{"formula": "Pb3FeAs8O24", "sg": "C2/m", "xc": "r²SCAN+U+rVV10", "density [g/cm³]": 6.44, "energy above competing phases [meV/atom]": 18}